Calculated properties

r2SCAN+rVV10 run on C7H6Cl2N2S (P-1, no. 2) finished: Pugh's ratio B/G = 1.90, v_l = 3.68 km s⁻¹, shear wave velocity = 2.04 km s⁻¹, average sound velocity = 2.28 km s⁻¹, Θ_D = 297 K, κ_L,min = 0.83 W/m·K
r2SCAN run on ScCr2Ga4 (I4/mmm, no. 139) (remark: metallic, and in good metals electrons carry most of the heat) finished: Pugh's ratio B/G = 1.45, v_l = 5.18 km s⁻¹, shear wave velocity = 3.10 km s⁻¹, average sound velocity = 3.43 km s⁻¹, Θ_D = 407 K, κ_L,min = 1.0 W/m·K
r2SCAN+rVV10 run on ordered HgSe0.5S0.5 (P3m1, no. 156) finished: Pugh's ratio B/G = 4.59, v_l = 3.06 km s⁻¹, shear wave velocity = 1.26 km s⁻¹, average sound velocity = 1.42 km s⁻¹, Θ_D = 141 K, κ_L,min = 0.34 W/m·K
r2SCAN+U run on MnVF5 (C2/c, no. 15) finished: Pugh's ratio B/G = 2.69, v_l = 6.03 km s⁻¹, shear wave velocity = 3.01 km s⁻¹, average sound velocity = 3.37 km s⁻¹, Θ_D = 424 K, κ_L,min = 1.2 W/m·K